Computed values

Task: estimate the optB88-vdW result for CH2 adsorbed on bare C54-TiSi2(001) (coverage 0.64 per nm², intact) (remark: not checked against measurements; the thin slab distorts; the surface is metastable, as it has a lower form).
Answer: E_ad (negative values indicate attraction to the surface) -4.64 eV

Q: What does LAK give for orthorhombic PdSn (r2SCAN structure, axes b < a < c)?
A: The resistivity–mean free path product for transport along a, constant-λ approximation is 15.0 ×10⁻¹⁶ Ω m², the ρ₀λ product along b (constant mean free path approximation) is 15.7 ×10⁻¹⁶ Ω m², the resistivity–mean free path product for transport along c, constant-λ approximation is 20.4 ×10⁻¹⁶ Ω m² and the ρλ product (constant mean free path, from the direction-averaged conductivity) is 16.7 ×10⁻¹⁶ Ω m².

Task: estimate the RPBE//rev-vdW-DF2 result for cyclo[C(CH2)CHCHCHCHCH] adsorbed on Mo(110) precovered with 9.1 O per nm² (1.75 nm² cell) (remark: the same calculation in rev-vdW-DF2 missed its lab check on clean surfaces; the clean surface's cell may differ in width).
Answer: E_ads − E_ads(clean surface), positive if weaker 1.69 eV

Task: estimate the r2SCAN with semicore states result for an O atom (bonded to 1 In and 3 Zn at 2.01 to 2.30 Å) in amorphous In-Zn oxide (In:Zn = 1:1) (defect-free, quenched sample 2) (remark: such values missed their lab check; a learned potential made the glass).
Answer: nuclear quadrupole coupling constant C_Q of ¹⁷O 3.11 MHz

Task: estimate the rev-vdW-DF2 result for CHNH(ads) → CH(ads) + NH(ads) on NbSi2(10-12) with Si termination.
Answer: C–N distance in the transition state, breaking bond 2.10 angstrom, imaginary frequency of the transition state (magnitude, rigid slab) 460 cm-1, q_Bader(ads) at the TS -2.06 e and ZPE correction to the forward barrier -0.10 eV

Task: estimate the a collision-limit estimate on CCSD(T)//PBE0-D3(BJ) result for the gas-phase reaction ZrCl3(hfac) → ZrCl3 + hfac (hfac: hexafluoroacetylacetonato) (remark: not checked against measurements).
Answer: log₁₀ of the upper-bound high-pressure-limit rate coefficient in s⁻¹ at 200 °C -33.8, log₁₀ of the upper-bound high-pressure-limit rate coefficient in s⁻¹ at 300 °C -24.3 and log₁₀ of the upper-bound high-pressure-limit rate coefficient in s⁻¹ at 400 °C -17.6

Q: What does DFT (LDA) give for an α-In2Se3-type monolayer of In2S3 (at -2% biaxial strain, in a form with sixfold metals and the middle anion centred (AbCaB), on the polar form's lattice) (remark: not checked against measurements)?
A: The total energy minus that of the polar structure is -86.40 meV per 5-atom cell.

Task: estimate the r2SCAN+rVV10 result for 1,3-diisopropylimidazol-2-ylidene adsorbed on amorphous SiO2 with 4.1 OH per 100 Å² of surface (1.45 nm² cell) (remark: one patch of a glass that a learned potential made; the slab has a lower form).
Answer: adsorption-induced dipole moment per cell, positive if its positive end points away from the surface 1.20 e Å, ΔE_ZPE of adsorption 0.08 eV and adsorption entropy ΔS_ads at 250 °C and 1 bar, harmonic approximation -197 J/(mol K)